Calculations on the reaction HF(g) → F(surface) + 1/2 H2(g) on initially clean Ru(0001) after adsorption of 4.0 F atoms per nm² (0.76 nm^2 surface supercell) with r2SCAN+rVV10 (remark: this method missed its lab check) yield a cumulative average reaction energy up to this coverage, starting from zero of -0.54 eV.
With LDA on r2SCAN+rVV10 geometries, we obtain for a freestanding (110)-oriented tetragonal HfO2 (P42/nmc) thin film with a thickness of 6 cation layers (Miller indices based on a 3.6 × 3.6 × 5.2 Å unit cell, in-plane lattice constants relaxed with symmetry imposed, areas taken before relaxation, unpassivated) (remark: not checked against measurements) an E_rel of the parent crystal (reference: bulk monoclinic P21/c) of 114.6 meV per cation.
With r2SCAN+rVV10 on rescaled rev-vdW-DF2 geometries, we obtain for substitutional As at the Al site 4.2 Å below the Al/Ni-terminated NiAl(110) surface (remark: the same calculation in rev-vdW-DF2 missed its lab check on pure metals) a reaction energy of As-for-Al substitution by AsH3 gas, with 3/2 H2(g) and solid Al as by-products of 1.19 eV.
Calculations on a substitutional Pt impurity at a lattice site 3.7 Å beneath the (100) surface of Rh with RPBE on rescaled rev-vdW-DF2 geometries (remark: the same calculation in rev-vdW-DF2 missed its lab check on pure metals) yield a ΔE_sub (Pt from Pt(s), Rh to Rh(s)) of -0.07 eV.
With RPBE ΔSCF on r2SCAN+rVV10 geometries, we obtain for an O atom (in CO; bonded to C) of reacted CoCp(CO)2 (split into C5H5Co (on Si and Ti), CO (on Ti) and CO (on Si and Ti)) on bare C54-TiSi2(001) (coverage 0.64 per nm²) (remark: its lab check passed, but had no case like this; the thin slab distorts; the surface is metastable, as it has a lower form; other products may be lower) an O 1s core-level binding energy (CLBE, Fermi-level reference, aligned to one measured peak) of 532.13 eV.
With r2SCAN+rVV10, we obtain for the etch step (*O)2Si(OH)2 + H2O(g) → (*O)Si(OH)3 + *OH (H2O breaking the Si-O back bond, with a neighbouring group of the surface as the proton's relay; once the site has reacted with 1 H2O) on amorphous SiO2 with a surface OH density of 4.1 nm⁻² (at the Si atom initially coordinated to four O atoms at 1.61, 1.63, 1.63 and 1.63 Å, breaking the 1.63 Å bond, 1.45 nm² supercell) (remark: one patch of a glass that a learned potential made; one site of one small amorphous model; the surface is metastable, as it has a lower form) a zero-point contribution to the activation barrier measured from the adsorbed reactant of -0.10 eV, a ΔE_ZPE of the transition state vs. separated reactants of 0.00 eV, a ZPE correction to the reactant adsorption energy of 0.1 eV and a zero-point vibrational energy (ZPVE) contribution to the reaction energy from isolated reactants to product of 0.10 eV.
Calculations on a two-atom system of uncharged N and Ta in free space (lowest electronic state found, relative to the separated-atom limit) with scalar-relativistic Hartree-Fock (remark: not checked against measurements; lacks spin-orbit coupling, which matters here) yield an interaction potential at an internuclear distance of 1.4 Å of 1.377 eV and an interaction potential at an internuclear distance of 1.5 Å of -0.726 eV.
With rev-vdW-DF2, we obtain for substitutional Ge at the Zr site 1.1 Å below the Si-terminated ZrSi2(021) surface (axes c < a < b, Ge relaxes off the site) (remark: metastable, as a structure with a displaced host atom lies lower) a h_Ge above the clean-surface top atomic plane of -0.16 Å, an off-centre displacement of the germanium atom of 1.21 Å, a distance between Ge and the closest Si atom of 2.46 Å, an AIM atomic charge q_Ge of -0.07 e and a maximum host-atom displacement of 0.75 Å.
With DFT (LDA), we obtain for the wurtzite polymorph of Al0.67Sc0.33N with 2.08 vacancies per 100 cation sites charge-balanced by 2.08 vacancies per 100 N sites (zero stress, single Al31Sc16N47 SQS, monodomain state) an e33 of 3.06 C m⁻², an e31 of -0.73 C m⁻², an e15 of -0.22 C m⁻² and an effective piezoelectric stress coefficient e31,f of a clamped film of -3.30 C m⁻².
Calculations on Fe on C's site in C (Fd-3m) with DFT-HSE06 yield a nearest-neighbour distance dNN of Fe (neighbour: C), charge +1 of 1.73 Å, a Fe dopant offset from the lattice site at q = +1 of 0.04 Å, a nearest-neighbour distance dNN of Fe (neighbour: C), charge 0 of 1.72 Å, a Fe dopant offset from the lattice site at q = 0 of 0.01 Å, a nearest-neighbour distance dNN of Fe (neighbour: C), charge -1 of 1.74 Å and a Fe dopant offset from the lattice site at q = -1 of 0.10 Å.
Calculations on gaseous Ta(NEt2)3 (name: tris(diethylamido)tantalum) with ωB97M-V//ωB97X-D3(BJ) yield a ΔE_relax (cation, neutral geometry → cation geometry) of -0.27 eV.
Calculations on gaseous BH2⁻ (anion of: boron dihydride) with ωB97M-V//ωB97X-D3(BJ) (remark: a ground state's spin is unsure) yield a 2S+1 (ground state) of 3.
With DFT-r2SCAN, we obtain for a K_C center in 4H-CSi (P6_3mc, hexagonal) (2b site, CN = 4 (Si), d_avg = 1.88 Å) (remark: this charge state isn't settled) a nearest-neighbour distance dNN of K (neighbour: Si), charge +3 of 2.62 Å, a K dopant offset from the lattice site at q = +3 of 0.09 Å, a nearest-neighbour distance dNN of K (neighbour: Si), charge 0 of 2.69 Å and a K dopant offset from the lattice site at q = 0 of 0.02 Å.
Calculations on the gas-phase dissociative electron attachment e⁻ + B(allyl)Me2 → BMe2 + allyl⁻ with B2GP-PLYP-D3(BJ)//ωB97X-D3(BJ) (remark: not checked against measurements) yield a thermochemical onset at 0 K of 3.21 eV.
Calculations on the reaction Ru(tmm)(CO)3 → Ru(tmm)(CO)2* + CO (Ru(tmm)(CO)3 = tricarbonyl(trimethylenemethane)ruthenium) on Cu2O(100) with 5.6 bridging OH per nm² (a model of copper's native oxide) (1.43 nm² cell, gas at 10 Pa) with transition-state theory on r2SCAN+rVV10 (remark: this method missed its lab check on sticking probabilities; the saddle may be that of another motion) yield a log10 of the net turnover frequency in s⁻¹ at 150 °C, neglecting competing reactions of -7.5, a log10 of the net turnover frequency in s⁻¹ at 250 °C, neglecting competing reactions of -6.3, a log10 of the net turnover frequency in s⁻¹ at 350 °C, neglecting competing reactions of -5.5 and a log10 of the net turnover frequency in s⁻¹ at 450 °C, neglecting competing reactions of -4.9.
With LAK on r2SCAN geometries, we obtain for an O atom (bonded to 3 Ga; 3.48 Å from the defect) at interstitial H (charge -1; as H on metal; nearest metals Ga at 1.7 Å, Zn at 1.7 Å, Ga at 2.5 Å, Zn at 2.7 Å and Ga at 3.0 Å) in non-crystalline In–Ga–Zn oxide with [In]:[Ga]:[Zn] = 1:2:1 (remark: such values missed their lab check; a learned potential made the glass; usually not the lowest form at this charge; includes a lasting rearrangement of the glass) a C_Q(¹⁷O) of 4.91 MHz.
Calculations on the aqueous cleavage of the Ti-N bond of Ti(OH)3-NHTi(OH)3 (a cluster model of the oxidised surface of a nitride of Ti) by HF2⁻ with NH4⁺ (3 more waters included explicitly, 1 mol dm⁻³ etchant with its components already associated, metal first takes up the new ligand) with PBE0-D3(BJ)/SMD//B3LYP-D4 (remark: this method missed its lab check; the metal has fewer neighbors than in many solids, so may react far more easily than its film; the metal may hold too few waters; ωB97M-V's barriers on metals are below measured ones; forms with a further bridge, which can be much lower, were left out) yield a free energy of activation ΔG_act (25 °C, max. rise from reactants or any prior minimum) of 30.2 kJ mol⁻¹ and a common logarithm of the transition-state theory (TST) rate per bond per second with 1 molar pre-associated etchant at 25 °C of 7.5.
Calculations on a Ga atom (bonded to 5 O; 3.13 Å from the defect) at interstitial H (charge -1; as a hydroxyl; nearest metals Ga at 2.4 Å, Ga at 2.7 Å, In at 2.7 Å, Ga at 2.8 Å and Ga at 3.1 Å) in non-crystalline In–Ga–Zn oxide with [In]:[Ga]:[Zn] = 2:1:1 with LAK on r2SCAN geometries (remark: such values missed their lab check; a learned potential made the glass; the structure isn't a minimum in HSE06; it may ionize in a larger cell; metals trap two of the electrons, and in HSE06 such forms are almost never as stable as charge +1; the sign means little, as η is near 1) yield a ⁷¹Ga quadrupole coupling constant (C_Q) of -12.9 MHz.
With RPBE//rev-vdW-DF2, we obtain for the conversion of adsorbed Al(C2H5)2 and adsorbed TaI5 into adsorbed Al(C2H5)2I and adsorbed TaI4 on Al-terminated Al3Ta(110) (remark: a lower minimum lies just before the saddle; further bonds break past the saddle) an energy barrier measured from the isolated adsorbed reactants of 0.14 eV.
Calculations on a Zn_Ti center in tetragonal BaO3Ti with DFT-HSE06 (remark: the perfect host is probably unstable at 0 K; this charge state isn't settled) yield a nearest-neighbour distance dNN of Zn (neighbour: O), charge +2 of 1.86 Å, a Zn dopant offset from the lattice site at q = +2 of 0.78 Å, a nearest-neighbour distance dNN of Zn (neighbour: O), charge +1 of 1.86 Å, a Zn dopant offset from the lattice site at q = +1 of 0.52 Å, a nearest-neighbour distance dNN of Zn (neighbour: O), charge -2 of 2.09 Å and a Zn dopant offset from the lattice site at q = -2 of 0.02 Å.
Calculations on the reaction Ru(acac)2(CO)* → Ru(acac)(CO)* + acac* on Ru/Si-terminated CsCl-type RuSi(110) (acac: acetylacetonate) with RPBE//rev-vdW-DF2 yield an energy barrier for the surface reaction from the adsorbed initial state of 0.47 eV.
Calculations on the reaction Si-O + NH3 → Si-NH2 + H-O of one molecule with one Si-O bond in amorphous Si28B6P4O75 (BPSG, 3 B : 2 P : 14 Si) (lowest located in a site search for this bond type) with PBE0-D3(BJ) on r2SCAN+rVV10 geometries (remark: the same calculation in r2SCAN+rVV10 missed its lab check on reaction energies; the glass is a bond-switching model) yield an overall reaction energy from the free gas molecule and guest-free glass to the product (negative if downhill) of -0.30 eV.
Calculations on the removal of one surface atom as SiH4(g) on initially bare Si(100), with buckled dimers (p(2×2)), after adsorbing 8.5 H per nm² (1.18 nm² cell) with r2SCAN+rVV10 (remark: not checked against measurements; a rebuilt layer, which a real surface needn't reach; an upper bound) yield an energy required for removal at the least strongly held site found, any ligands being taken from the surface of 4.42 eV.
Calculations on a P_Hf center in hafnon (HfO4Si) with DFT-r2SCAN yield a nearest-neighbour distance dNN of P (neighbour: O), charge +1 of 1.61 Å, a P dopant offset from the lattice site at q = +1 of 0.81 Å, a nearest-neighbour distance dNN of P (neighbour: O), charge -1 of 1.73 Å, a P dopant offset from the lattice site at q = -1 of 0.58 Å, a nearest-neighbour distance dNN of P (neighbour: O), charge -2 of 1.83 Å and a P dopant offset from the lattice site at q = -2 of 0.35 Å.
With ωB97M-V//ωB97X-D3(BJ), we obtain for gaseous ZnClI (name: chloroiodozinc) a contribution of zinc 4s atomic orbitals to the molecular orbital holding the excess electron in the relaxed anion of 53 %, a contribution of iodine 5p atomic orbitals to the molecular orbital holding the excess electron in the relaxed anion of 18 %, a contribution of chlorine 3p atomic orbitals to the molecular orbital holding the excess electron in the relaxed anion of 10 %, a proportion of the added electron's orbital lying outside the occupied shells of the free atoms at the optimized anion geometry of 16 % and an excess-electron orbital RMS radius (optimised anion) of 2.3 Å.
Calculations on slip by 1/6[11-2] on (111) in Ag (Fm-3m) (beside an intrinsic fault, as in twinning) with DFT-r2SCAN (remark: not checked against measurements) yield a γ_usf above the defect-free crystal, relaxed only along the plane normal of 112 mJ/m², a fractional slip displacement at the energy maximum, relaxed only along the plane normal of 0.5, a peak restoring shear stress from the GSFE curve, normal-only relaxation of 1.76 GPa and a GSFE at full slip relative to the perfect crystal, out-of-plane relaxation only of 21.5 mJ/m².
Calculations on a H_i-C_Si pair in zinc-blende GeSi (F-43m, cubic) (an ordered alloy, charge 0, spin 1/2, about C3v symmetry, nucleus: Si with 4 Ge at 2.35 to 2.40 Å, 2.35 Å from the atom with the most spin, mean of 3 alike) with DD-PBE0 on HSE06 geometries yield an atomic spin population (Voronoi partitioning) of 0.023 electrons.
Calculations on a Ga atom (neighbours O at 1.82, 1.86 and 1.89 Å; nearest metal Ga at 3.19 Å; 1.73 Å from the defect) with the most spin in its sphere at an O vacancy (charge +1; the missing O was bonded to 1 In, 1 Ga and 1 Zn; nearest metals Ga at 1.7 Å, Zn at 2.1 Å, In at 2.4 Å, Zn at 3.0 Å and Ga at 3.5 Å) in a-InGaZnO4 with LAK on r2SCAN geometries (remark: a learned potential made the glass; this form is never the stable one in HSE06) yield a s-channel spin population in the atom's projector augmented-wave sphere of 0.112 electrons, a np↑ − np↓ within the atomic PAW sphere of 0.113 electrons and a net spin of d character in the atom's projector augmented-wave sphere of 0.002 electrons.
With ωB97M-V//ωB97X-D3(BJ), we obtain for loss of CO from gas-phase Mo(CO)3⁺ to form Mo(CO)2⁺ (remark: not checked against measurements; unsure, as CCSD(T) disagrees) a dissociation energy at 0 K of 1.27 eV.
With r2SCAN+rVV10, we obtain for SiH4 adsorbed on bare MgO(100) (coverage 0.71 per nm², intact) a total Bader charge summed over the adsorbate atoms, net of nuclear charge of -0.05 e and a vacuum level shift upon adsorption of 0.02 eV.
Calculations on the gas-phase dissociation AlMe2(SH)⁻ → AlMe2⁻ + SH with ωB97M-V//ωB97X-D3(BJ) (remark: not checked against measurements) yield a dissociation energy at 0 K of 3.42 eV.
Calculations on monoclinic (P21/c) ZrO2 where Y and Ge occupy 6.25% and 3.12% of the cation sites and compensating vacancies occupy 1.56% of the O sites (stress-free, Zr29Y2GeO63 SQS supercell, one configuration) with DFT-HSE06 (remark: not checked against measurements) yield a calculated bandgap energy (counting any defect levels) of 5.30 eV.